Simulation summary

formula & space group & system & functional & remark & result \\
\hline
AlRuMo (110) & I4mm, #107 & 10.4 Å thick film & DFT-r2SCAN & - & density of states within about 0.2 eV of the Fermi energy 0.568 states/eV per atom \\
NiCaSi$_2$ & - & (11$\bar{2}$0)-oriented slab, ~8 Å thick, indexed on the ordered crystal's axes, outermost Ca replaced by Ba & HSE03+SOC & - & density of states within about 0.2 eV of the Fermi energy 0.387 states/eV per atom \\
1T-Ta$_2$CS$_2$ & - & two-dimensional crystal, 1-layer slab & HSE12 & - & density of states within about 0.2 eV of the Fermi energy 0.191 states/eV per atom \\
Al$_2$CuCo$_2$ (110) & I4/mmm, #139 & 4.0 Å thick film & DFT-r2SCAN & - & density of states within about 0.2 eV of the Fermi energy 0.540 states/eV per atom; DOS spin polarization near E$_F$ -33.91 %; maximum spin magnetic moment on a single atom 1.738 μ_B \\
Ni$_6$YGe$_6$ (10$\bar{1}$1) & P6/mmm, #191 & 7.7 Å thick film & HISS & - & density of states within about 0.2 eV of the Fermi energy 0.348 states/eV per atom \\
SnIn$_6$Au$_2$ & P$\bar{3}$m1, #164 & - & DFT-PBEsol & - & density of states within about 0.2 eV of the Fermi energy 0.341 states/eV per atom \\
InTa$_3$ & P4/mmm, #123 & - & BLYP & - & density of states within about 0.2 eV of the Fermi energy 0.585 states/eV per atom; mean Fermi speed 3.449 10⁵ m/s \\
Al (11$\bar{2}$0) & R$\bar{3}$m, #166 & 11.4 Å thick film & SCAN+rVV10 & doubtful & density of states within about 0.2 eV of the Fermi energy 0.378 states/eV per atom \\
Al$_6$IrSi$_2$ & P$\bar{6}$2m, #189 & - & DFT (LDA) & - & density of states within about 0.2 eV of the Fermi energy 0.211 states/eV per atom \\
GaInZn (001) & C2/m, #12 & 11.9 Å thick film & DFT-HSE06 & doubtful & density of states within about 0.2 eV of the Fermi energy 0.319 states/eV per atom \\
Sn$_3$IrLa$_3$Ge$_2$ (10$\bar{1}$0) & P$\bar{6}$2m, #189 & 6.6 Å thick film & BLYP & - & density of states within about 0.2 eV of the Fermi energy 0.558 states/eV per atom \\
MoTaN & P4/nmm, #129 & - & DFT-PBEsol & - & density of states within about 0.2 eV of the Fermi energy 0.266 states/eV per atom \\
SrMgPt2Zn & I-4m2 & - & DFT-HSE06 & - & density of states within about 0.2 eV of the Fermi energy 0.305 states/eV per atom \\
WTiB$_2$ & Pmc2$_1$, #26 & - & BLYP & - & density of states within about 0.2 eV of the Fermi energy 0.198 states/eV per atom \\
Bi$_2$PdY & P4/nmm, #129 & - & DFT-PBEsol & - & density of states within about 0.2 eV of the Fermi energy 0.548 states/eV per atom \\
CuBaSi & P$\bar{6}$m2, #187 & - & DFT-PBEsol & - & density of states within about 0.2 eV of the Fermi energy 0.756 states/eV per atom; mean Fermi speed 3.812 10⁵ m/s \\
InIr$_2$W & P4/mmm, #123 & - & DFT-r2SCAN & - & density of states within about 0.2 eV of the Fermi energy 0.423 states/eV per atom; mean Fermi speed 7.243 10⁵ m/s \\
CuLa$_2$Si (11$\bar{2}$0) & R3m, #160 & 6.3 Å thick film & DFT (LDA) & - & density of states within about 0.2 eV of the Fermi energy 0.893 states/eV per atom \\
AgZrHf (110) & I4mm, #107 & 11.3 Å thick film & DFT (LDA) & - & density of states within about 0.2 eV of the Fermi energy 1.168 states/eV per atom \\
Ga (010) & Cmcm, #63 & 8.0 Å thick film & TM & - & density of states within about 0.2 eV of the Fermi energy 0.502 states/eV per atom \\
Ir$_2$Sc$_4$Si (11$\bar{2}$0) & R$\bar{3}$m, #166 & 11.3 Å thick film & r2SCAN+SOC & - & density of states within about 0.2 eV of the Fermi energy 0.590 states/eV per atom \\
Fe2CoPt3 & P2/m & (110) surface, 9.2 Å film & DFT-PBEsol & - & density of states within about 0.2 eV of the Fermi energy 1.012 states/eV per atom; DOS spin polarization near E$_F$ -55.33 %; maximum spin magnetic moment on a single atom 3.117 μ_B \\
IrNiCuAl & - & (110) film, about 8 Å thick & optB86b-vdW & - & density of states within about 0.2 eV of the Fermi energy 0.693 states/eV per atom \\
Cu$_2$Co$_3$ (10$\bar{1}$1) & R$\bar{3}$m, #166 & 4.3 Å thick film & DFT-PBEsol & - & density of states within about 0.2 eV of the Fermi energy 0.934 states/eV per atom; DOS spin polarization near E$_F$ -67.68 %; maximum spin magnetic moment on a single atom 1.806 μ_B \\
Al$_3$CuNi (11$\bar{2}$0) & R3m, #160 & 6.9 Å thick film & HISS & doubtful & density of states within about 0.2 eV of the Fermi energy 0.307 states/eV per atom \\
AuNb$_4$ (100) & C2/m, #12 & 20.2 Å thick film & mBEEF & - & density of states within about 0.2 eV of the Fermi energy 1.027 states/eV per atom \\
GaCu$_2$La$_2$ (101) & P4/mbm, #127 & 5.2 Å thick film & r2SCAN+D4 & doubtful & density of states within about 0.2 eV of the Fermi energy 0.743 states/eV per atom \\
Ni$_2$ScLaSi$_2$ (11$\bar{2}$0) & P$\bar{3}$m1, #164 & 8.2 Å thick film & DFT-r2SCAN & - & density of states within about 0.2 eV of the Fermi energy 0.537 states/eV per atom \\
La3CoAl3Si2 & P-62m & (10-10) surface, 12.2 Å film & DFT-HSE06 & - & density of states within about 0.2 eV of the Fermi energy 0.399 states/eV per atom \\
AlAu$_2$ & - & (110)-oriented slab, about 8 Å thick, with magnesium in place of the outermost aluminum & vdW-DF3-opt2 & doubtful & density of states within about 0.2 eV of the Fermi energy 0.298 states/eV per atom \\
Pt2PdCu3 & P4/mmm & (110) surface, 7.7 Å film & r2SCAN+SOC & doubtful & density of states within about 0.2 eV of the Fermi energy 0.931 states/eV per atom \\
Rh2Ni & Pmmn & (010) surface, 9.2 Å film & DFT-r2SCAN & - & density of states within about 0.2 eV of the Fermi energy 1.441 states/eV per atom; DOS spin polarization near E$_F$ -15.21 %; maximum spin magnetic moment on a single atom 0.965 μ_B \\